Crystal; System; Functional; Remark; Rotationally averaged electronic polarisability in the static limit [Å^3]
gaseous NsBu2; name: di-sec-butylaminyl radical; ωB97M-V without VV10//ωB97X-D3(BJ); not checked against measurements; 16.4